DFT results

[r2SCAN] tetragonal platinum (Pt) (I4/mmm), (1 1 0) surface plane, slab thickness = 21.3 Å: mean nearest-neighbour distance = 2.714 Å, vertical distance between the film's topmost and bottommost nuclei = 19.07 Å, shortest interatomic contact = 2.714 Å
[HISS+SOC] Sr2CaMg3, (110) film, about 9 Å thick (on the ordered crystal's own axes): calculated bandgap energy = 0.00 eV